Simulation summary

formula; theory; E − E_start [eV]
Si: the Si(001) surface with 2 Ge, 1 Sb and 1 Si added, structure c2051f; PBEsol; -0.11